First-principles data

We ran DFT (r2SCAN) on VCu$_{2}$Au (space group P4/nmm) (remark: the magnetic order is undecided) and found that its magnetic moment is 0.0 μB per atom.